Calculated properties

Calculations on Fd-3m ZrMo2(110)/P6_3mc AlN(11-20) with r2SCAN+rVV10 yield a shortest distance across the interface of 2.05 Å and an interfacial dipole of 0.09 eV.
With r2SCAN+rVV10, we obtain for Pnnm CuSe2(010) on P-3m1 Ba3MgNb2O9(0001) a shortest distance across the interface of 2.55 Å and an interfacial dipole of 1.12 eV.